compound & case & method & remark & log10 of the net rate per site in s⁻¹ at 250 °C, ignoring competing reactions & log10 of the net rate per site in s⁻¹ at 350 °C, ignoring competing reactions \\
\hline
amorphous HfO$_{2}$ surface with an OH density of 6.7 nm⁻² & reaction Hf(NEtMe)4 → HfC12H32N4(H)* (in which the surface's O-H bond parts, with what it took from the surface in brackets; Hf(NEtMe)4 = tetrakis(ethylmethylamido)hafnium) at a full inhibitor layer of trimethoxy(propyl)silane (bound by Si(nPr)(OMe)3 + H* → SiC5H13O2* + CH4O; 2.5 per nm²), 1.19 nm² slab cell, gas phase at 10 Pa & transition-state theory on optB88-vdW//r²SCAN+rVV10 & not checked against measurements; an unconfirmed saddle; one patch of a glass that a learned potential made; other bonds change too; the product can fall back, so it assumes a further step that takes 1 s; with estimated vibrations & -18.3 & -18.3 \\